DFT results

BaHfV2O8 (barium hafnium vanadium oxide) (P-3m1), under biaxial strain of +2% in the (10-10) plane, other dimensions fixed by PET-MAD-S 1.6 (machine-learned potential) → E_strained − E_unstrained 6.163 meV/atom, mean in-plane normal stress in the tension-positive convention 2.841 GPa
Mg2CdZnO4 (magnesium cadmium zinc oxide) (R-3m), +1% [0001] uniaxial strain by MACE-MPA-0 (machine-learned potential) → E_strained − E_unstrained 0.749 meV/atom, uniaxial stress (tension positive) 2.242 GPa